DFT results

formula	space group	method	result
ZnSi$_{2}$O$_{5}$	P2$_{1}$	r2SCAN+rVV10	magnetic moment 0.0 μ_B/atom
Mn$_{2}$Cu$_{2}$C	P-3m1	DFT-r2SCAN	formation enthalpy 0.1 eV per atom
MnRhAl	P4/mmm	DFT-r2SCAN	largest site-resolved magnetic moment 3.83 Bohr magnetons; magnetization 0.00 T; magnitude of the spin polarization at the Fermi level 0.00 %; energy of the lowest non-ferromagnetic order relative to the ferromagnetic state -162 meV per magnetic atom
KCuVF$_{7}$	C2/c	r2SCAN+U	bulk modulus 40 GPa